First-principles data

α-Al2O3, C–Ge defect pair (C_{Al}–Ge_{Al}), charge +1, spin 1/2, about C3 symmetry, nucleus: O with 1 C at 1.39 Å and 3 Al at 1.97 to 2.16 Å, 1.39 Å from the atom with the most spin, mean of 3 alike; DFT-HSE06; ¹⁷O hyperfine coupling (Axx + Ayy + Azz)/3 -14.9 MHz; electron–nuclear dipolar coupling constant T for ¹⁷O (A∥ = A_iso + 2T) -13.7 MHz; oxygen-17 quadrupole coupling constant (QCC) -9.06 MHz; EFG asymmetry parameter η 0.24; spin-up minus spin-down electron count in the atom's Voronoi cell 0.067 electrons; site-projected net spin of s character (PAW sphere) 0.002 electrons
rock-salt MgO, Co incorporated on the Mg sublattice, charge -1, spin 1, about Oh symmetry, nucleus: O with 5 Mg at 2.01 to 2.08 Å and 1 Co at 2.21 Å, 2.21 Å from the atom with the most spin, mean of 6 alike; r2SCAN on HSE06 geometries (remark: in a test radical the isotropic part was over 25% off the all-electron value); ¹⁷O hyperfine coupling (Axx + Ayy + Azz)/3 -16.7 MHz; electron–nuclear dipolar coupling constant T for ¹⁷O (A∥ = A_iso + 2T) -2.71 MHz
monoclinic HfO2 in P21/c, In–La defect pair (In_{Hf}–La_{Hf}), charge -1, spin 1/2, about C1 symmetry, nucleus: O with 1 O at 2.12 Å and 3 Hf at 2.16 to 2.18 Å, with the most spin; DFT-HSE06 (remark: this charge is never the stable one); ¹⁷O hyperfine coupling (Axx + Ayy + Azz)/3 -72.8 MHz; electron–nuclear dipolar coupling constant T for ¹⁷O (A∥ = A_iso + 2T) -80.1 MHz; oxygen-17 quadrupole coupling constant (QCC) -7.33 MHz; EFG asymmetry parameter η 0.18; spin-up minus spin-down electron count in the atom's Voronoi cell 0.489 electrons; site-projected net spin of s character (PAW sphere) 0.012 electrons
alpha-quartz SiO2 in P3221, Sn–Zr defect pair (Sn_{Si}–Zr_{Si}), charge +1, spin 1/2, about C1 symmetry, nucleus: O with 1 Si at 1.62 Å and 1 Zr at 1.93 Å, 2.57 Å from the atom with the most spin; r2SCAN on HSE06 geometries (remark: in a test radical the isotropic part was over 25% off the all-electron value); ¹⁷O hyperfine coupling (Axx + Ayy + Azz)/3 -16.8 MHz; electron–nuclear dipolar coupling constant T for ¹⁷O (A∥ = A_iso + 2T) -9.59 MHz